Calculations on V4MnNiIrSn (space group Pmmm) with r2SCAN yield a largest atomic moment of 3.19 μB, a magnetisation of 0.21 T and a size of the spin polarisation at Fermi level of 61 %. With r2SCAN+U, we obtain for Fe₁₂ThO₂₀ (iron thorium oxide) (space group F23, #196) a largest atomic moment of 3.61 μB, a magnetisation of 0.00 T and a lead of parallel spins over the best other order of -309 meV per magnetic atom. With r2SCAN+U+rVV10, we obtain for TiCF₇ (space group I4/mmm, #139) (remark: the magnetic order is undecided) a largest atomic moment of 0.68 μB, a magnetisation of 0.11 T and a lead of parallel spins over the best other order of 0.0 meV per magnetic atom. Calculations on V₂FeAl intermetallic (space group F4̄3m, #216) with r2SCAN yield a largest atomic moment of 1.91 μB, a magnetisation of 0.67 T and a size of the spin polarisation at Fermi level of 19 %.